We ran rev-vdW-DF2 on HfNI2* → HfNI* + I* on Hf/N-terminated HfN(100) and found that its transition-state Hf–I bond length for the bond being broken is 3.66 Å, its TS imaginary mode frequency with a frozen slab (absolute value) is 23 cm^-1, its net Bader charge on the adsorbate in the activated complex is -1.21 e and its ZPE(TS) − ZPE(reactant state) is -0.01 eV.